First-principles data

| compound | symmetry | case | functional | remark | result | observed |
|---|---|---|---|---|---|---|
| NbWB2 | Amm2 | - | DFT (r2SCAN) | - | density ρ 11.43 g cm⁻³; average nearest-neighbor distance ⟨dNN⟩ 2.115 Å; a-axis length 3.124 Å; b 3.230 Å; unit-cell edge length c 8.589 Å; ⟨d⟩ from the W site to its 7 NNs 2.389 Å | - |
| CrNi3S4 | P-43m | - | DFT (r2SCAN) | - | density ρ 4.273 g cm⁻³; average nearest-neighbor distance ⟨dNN⟩ 2.179 Å; a-axis length 5.174 Å; ⟨d⟩ from the Cr site to its 4 NNs 2.158 Å | - |
| Sn5ZnSe3Te3 | P3m1 | - | DFT (r2SCAN) | - | density ρ 4.877 g cm⁻³; average nearest-neighbor distance ⟨dNN⟩ 2.825 Å; a-axis length 5.112 Å; unit-cell edge length c 19.24 Å; ⟨d⟩ from the Sn site to its 4 NNs 2.961 Å | - |
| Co6Al | R-3 | - | DFT (r2SCAN) | - | density ρ 7.992 g cm⁻³; average nearest-neighbor distance ⟨dNN⟩ 2.424 Å; a-axis length 10.52 Å; unit-cell edge length c 2.477 Å; ⟨d⟩ from the Co site to its 14 NNs 2.610 Å | - |
| Ti2Co3Cu | R-3m | - | DFT (r2SCAN) | doubtful | density ρ 7.282 g cm⁻³; average nearest-neighbor distance ⟨dNN⟩ 2.499 Å; a-axis length 4.707 Å; unit-cell edge length c 11.98 Å; ⟨d⟩ from the Ti site to its 16 NNs 2.828 Å | - |
| ordered Ge0.5Sn0.5Zr3C3 | R3m | - | DFT (r2SCAN) | - | density ρ 5.452 g cm⁻³; average nearest-neighbor distance ⟨dNN⟩ 2.208 Å; a-axis length 3.558 Å; unit-cell edge length c 67.58 Å; average distance from the Zr site to its first coordination shell 2.186 Å | - |
| Cu3AgCd2Si2Se4Te4 | C2 | - | DFT (r2SCAN) | - | density ρ 5.622 g cm⁻³; average nearest-neighbor distance ⟨dNN⟩ 2.467 Å; a-axis length 8.556 Å; b 11.47 Å; unit-cell edge length c 8.458 Å; β (conventional cell) 90.54 deg | - |
| ScMnSe3 | Pnma | - | DFT (r2SCAN) | - | density ρ 5.307 g cm⁻³; average nearest-neighbor distance ⟨dNN⟩ 2.549 Å; a-axis length 6.952 Å; b 9.497 Å; unit-cell edge length c 6.384 Å; average distance from the Se site to its first coordination shell 2.655 Å | - |
| CoNi4Pd3 | Cmmm | - | DFT (r2SCAN) | - | density ρ 10.27 g cm⁻³; average nearest-neighbor distance ⟨dNN⟩ 2.548 Å; a-axis length 7.141 Å; b 7.492 Å; unit-cell edge length c 3.705 Å; ⟨d⟩ from the Pd site to its 12 NNs 2.606 Å | - |
| ordered ScSi1.5Ge0.5 | Pm | - | DFT (r2SCAN) | - | density ρ 3.958 g cm⁻³; average nearest-neighbor distance ⟨dNN⟩ 2.588 Å; a-axis length 3.784 Å; b 3.693 Å; unit-cell edge length c 7.646 Å; β (conventional cell) 104.3 deg | - |
| K2CdSiSe4 | I-42m | - | DFT (PBEsol) | - | density ρ 3.517 g cm⁻³; average nearest-neighbor distance ⟨dNN⟩ 2.548 Å; a-axis length 5.782 Å; unit-cell edge length c 15.10 Å; ⟨d⟩ from the K site to its 4 NNs 3.137 Å | - |
| B1 rubidium fluoride | - | +2% uniaxial strain along [110] | DFT (PBEsol) | - | density ρ 3.906 g cm⁻³; average nearest-neighbor distance ⟨dNN⟩ 2.797 Å; min. F–1NN distance 2.797 Å; d_max from F to its first coordination shell 2.818 Å; average strain perpendicular to the loading direction -0.603 % | unstrained RbF (halite type, Fm-3m): density = 3.86 g/cm³ |
| InGa6N5As2 | R3m | - | DFT (r2SCAN) | - | density ρ 6.009 g cm⁻³; average nearest-neighbor distance ⟨dNN⟩ 2.045 Å; a-axis length 3.233 Å; unit-cell edge length c 68.98 Å; ⟨d⟩ from the N site to its 4 NNs 1.991 Å | - |
| Cr5Re2 | I4/mmm | - | DFT (r2SCAN) | - | density ρ 12.23 g cm⁻³; average nearest-neighbor distance ⟨dNN⟩ 2.475 Å; a-axis length 2.864 Å; unit-cell edge length c 20.92 Å; ⟨d⟩ from the Re site to its 13 NNs 2.731 Å | - |
| Zn4SnTe5 | Imm2 | - | DFT (r2SCAN) | - | density ρ 5.399 g cm⁻³; average nearest-neighbor distance ⟨dNN⟩ 2.687 Å; a-axis length 4.339 Å; b 23.36 Å; unit-cell edge length c 6.181 Å; ⟨d⟩ from the Zn site to its 4 NNs 2.662 Å | - |
| RuPt3Ni4Ge4 | P3m1 | - | DFT (PBEsol) | - | density ρ 12.42 g cm⁻³; average nearest-neighbor distance ⟨dNN⟩ 2.452 Å; a-axis length 4.115 Å; unit-cell edge length c 11.05 Å; average distance from the Pt site to its first coordination shell 2.744 Å | - |
| YPdGeSi | Cmcm | - | DFT (r2SCAN) | - | density ρ 6.589 g cm⁻³; average nearest-neighbor distance ⟨dNN⟩ 2.610 Å; a-axis length 4.096 Å; b 17.32 Å; unit-cell edge length c 4.207 Å; ⟨d⟩ from the Pd site to its 5 NNs 2.425 Å | - |
| LiCaFeO3 | C2 | - | DFT (r2SCAN) | - | density ρ 3.755 g cm⁻³; average nearest-neighbor distance ⟨dNN⟩ 2.028 Å; a-axis length 5.225 Å; b 10.20 Å; unit-cell edge length c 3.126 Å; β (conventional cell) 126.7 deg | - |
| V2MoCrN4 | P-6m2 | - | DFT (r2SCAN) | - | density ρ 7.207 g cm⁻³; average nearest-neighbor distance ⟨dNN⟩ 2.067 Å; a-axis length 2.768 Å; unit-cell edge length c 10.62 Å; ⟨d⟩ from the V site to its 6 NNs 2.073 Å | - |
| mercurous fluoride | Fm-3m | - | r2SCAN+D3(BJ) | - | density ρ 10.49 g cm⁻³; average nearest-neighbor distance ⟨dNN⟩ 2.591 Å; a-axis length 5.181 Å; shortest interatomic distance involving Hg 2.591 Å | HgF (I4/mmm): density = 8.73 g/cm³ |
| TiMo3SSe7 | Pm | - | r2SCAN+D3(BJ) | - | density ρ 6.242 g cm⁻³; average nearest-neighbor distance ⟨dNN⟩ 2.499 Å; a-axis length 5.786 Å; b 3.315 Å; unit-cell edge length c 12.77 Å; β (conventional cell) 90.13 deg | - |
| 15R-zinc sulfide | R3m | - | DFT (r2SCAN) | - | density ρ 4.133 g cm⁻³; average nearest-neighbor distance ⟨dNN⟩ 2.333 Å; a-axis length 3.809 Å; unit-cell edge length c 46.74 Å; shortest interatomic distance involving Zn 2.333 Å | a = 3.82, c = 46.8 Å (15R, hexagonal axes); ZnS (wurtzite, P63mc): density = 4.1 g/cm³ (300 K) |
| Co4AgNiAl2 | Cmmm | - | DFT (PBEsol) | - | density ρ 8.013 g cm⁻³; average nearest-neighbor distance ⟨dNN⟩ 2.461 Å; a-axis length 5.160 Å; b 7.039 Å; unit-cell edge length c 5.207 Å; ⟨d⟩ from the Ag site to its 12 NNs 2.596 Å | - |
| Ti2V3Cu | R-3m | - | DFT (r2SCAN) | - | density ρ 6.028 g cm⁻³; average nearest-neighbor distance ⟨dNN⟩ 2.579 Å; a-axis length 4.843 Å; unit-cell edge length c 12.70 Å; ⟨d⟩ from the Cu site to its 6 NNs 2.536 Å | - |
| ordered Mg0.5Zn0.5S | Cc | - | hybrid DFT (HSE06) | - | density ρ 3.005 g cm⁻³; average nearest-neighbor distance ⟨dNN⟩ 2.374 Å; a-axis length 13.56 Å; b 7.839 Å; unit-cell edge length c 6.782 Å; β (conventional cell) 109.4 deg | - |
| LaZnGa | C2/m | - | DFT (r2SCAN) | - | density ρ 6.734 g cm⁻³; average nearest-neighbor distance ⟨dNN⟩ 2.780 Å; a-axis length 10.72 Å; b 4.630 Å; unit-cell edge length c 7.604 Å; β (conventional cell) 134.3 deg | - |
| TiWCoAl6 | P2 | - | DFT (r2SCAN) | - | density ρ 5.660 g cm⁻³; average nearest-neighbor distance ⟨dNN⟩ 2.558 Å; a-axis length 4.754 Å; b 6.700 Å; unit-cell edge length c 4.799 Å; β (conventional cell) 119.7 deg | - |
| Ba2Pd4Zn3Ga | P-4m2 | - | DFT (r2SCAN) | - | density ρ 7.600 g cm⁻³; average nearest-neighbor distance ⟨dNN⟩ 2.738 Å; a-axis length 4.520 Å; average distance from the Pd site to its first coordination shell 2.591 Å | - |
| CoAu3Sn4 | P-3m1 | - | DFT (r2SCAN) | - | density ρ 11.11 g cm⁻³; average nearest-neighbor distance ⟨dNN⟩ 2.694 Å; a-axis length 4.181 Å; unit-cell edge length c 11.10 Å; ⟨d⟩ from the Au site to its 8 NNs 2.840 Å | - |
| Mn3FeRu12 | Im-3m | - | DFT (PBEsol) | - | density ρ 11.59 g cm⁻³; average nearest-neighbor distance ⟨dNN⟩ 2.625 Å; a-axis length 7.434 Å; ⟨d⟩ from the Ru site to its 12 NNs 2.628 Å | - |
| Au2CdGeSe2Te2 | Fmm2 | - | DFT (r2SCAN) | - | density ρ 7.151 g cm⁻³; average nearest-neighbor distance ⟨dNN⟩ 2.566 Å; a-axis length 8.697 Å; b 8.792 Å; unit-cell edge length c 12.05 Å; ⟨d⟩ from the Au site to its 4 NNs 2.658 Å | - |
| Ti3C | Pnma | - | DFT (r2SCAN) | - | density ρ 4.840 g cm⁻³; average nearest-neighbor distance ⟨dNN⟩ 2.213 Å; a-axis length 5.645 Å; b 7.395 Å; unit-cell edge length c 5.116 Å; ⟨d⟩ from the Ti site to its 2 NNs 2.250 Å | - |